BaB4O7 (space group Pmn2_1); DFT (r2SCAN); C44: 114 GPa; C55: 141 GPa; C66: 146 GPa
Tl2SrBr4 (thallium strontium bromide) (space group C2/m); r2SCAN+rVV10; average Tl Bader charge: 0.69 e; average Sr Bader charge: 1.58 e; average Br Bader charge: -0.74 e
Tb2Ti2O7 (space group Fd-3m); hybrid DFT (HSE06) (remark: 4f levels left out); theoretical energy band gap: 4.5 eV
pyrochlore Ca2Ta2O7; DFT (r2SCAN); effective mass of electrons: 0.85 mₑ
Sr-Pd-Ag-In compound Sr2Pd3AgIn4 (space group P-4m2); DFT (r2SCAN); PDOS(EF) of strontium 4d orbitals per eV per atom of Sr: 0.49; PDOS(EF) of palladium 4d orbitals per eV per atom of Pd: 0.21; PDOS(EF) of silver 4d orbitals per eV per atom of Ag: 0.059; PDOS(EF) of indium 5s orbitals per eV per atom of In: 0.077; PDOS(EF) of indium 5p orbitals per eV per atom of In: 0.63
ZrGeMoO6 (space group P4_2nm); r2SCAN+U; volume per atom: 11 Å^3/atom
Ca-Y-Ni compound Ca3YNi8 (space group R3m); DFT (r2SCAN) (remark: metallic, and in good metals electrons carry most of the heat); B/G ratio: 2.50; compressional wave velocity: 5.13 km s⁻¹; speed of sound (transverse waves): 2.62 km s⁻¹; mean sound velocity vm: 2.93 km s⁻¹; Debye temperature (ΘD): 354 K; minimum lattice thermal conductivity: 0.95 W/(m K)
K3LiU2Te6 (potassium lithium uranium telluride) (space group C2/m); r2SCAN+rVV10; U–Te nearest-neighbor distance: 3.07 Å; Li–Te nearest-neighbor distance: 3.14 Å; K–Te nearest-neighbor distance: 3.45 Å
Ca3Ni2O6 (space group I4/mmm); r2SCAN+U (remark: metallic, and in good metals electrons carry most of the heat); B/G ratio: 2.08; compressional wave velocity: 7.09 km s⁻¹; speed of sound (transverse waves): 3.84 km s⁻¹; mean sound velocity vm: 4.28 km s⁻¹; Debye temperature (ΘD): 561 K; minimum lattice thermal conductivity: 1.6 W/(m K)
PtSnO4 (platinum tin oxide) (space group Cmmm); DFT (r2SCAN); conduction-band effective mass along a: 0.19 mₑ; me*[010]: 0.40 mₑ; effective electron mass in the c direction: 0.41 mₑ
Sc3HfP4 (scandium hafnium phosphide) (space group Cmmm); DFT (r2SCAN) (remark: metallic, and in good metals electrons carry most of the heat); B/G ratio: 1.42; compressional wave velocity: 6.71 km s⁻¹; speed of sound (transverse waves): 4.05 km s⁻¹; mean sound velocity vm: 4.47 km s⁻¹; Debye temperature (ΘD): 504 K; minimum lattice thermal conductivity: 1.2 W/(m K)
LiSrBrCl2 (space group P2_1/m); r2SCAN + spin-orbit coupling; valence-band spin splitting: 0.00 meV; valence-band spin-splitting coefficient α: 0.00 eV Å; spin-splitting energy ΔE (CB): 0.00 meV; linear spin-splitting coefficient of the conduction band: 0.00 eV Å
Y3Ga3Al2O12 (yttrium gallium aluminum oxide) (space group Ia-3d); DFT (r2SCAN); formation enthalpy: -3.1 eV atom⁻¹
Y3InN (yttrium indium nitride) (space group Pm-3m); DFT (r2SCAN); position of the reflectivity dip: 480 nm; reflectance at the local minimum of the reflection spectrum: 46 %
Zr-Au-Zn compound ZrAu2Zn8 (space group Immm); DFT (r2SCAN); DOS at EF: 0.26 per eV per atom
Ba3MnN3 (barium manganese nitride) (space group P6_3/m); DFT (r2SCAN); Drude plasma frequency: 1.57 eV; Fermi velocity vF (rms): 2.60 ×10⁵ m/s; ρλ: 52.2 ×10⁻¹⁶ Ω m²; ħω_p,min: 0.41 eV; plasma frequency along the direction where it is highest: 2.66 eV; resistivity × MFP along the best axis: 18.4 ×10⁻¹⁶ Ω m²